{"formula": "In7GaP8", "sg": "F-43m", "xc": "HSE06", "computed band gap with SOC [eV]": 1.37}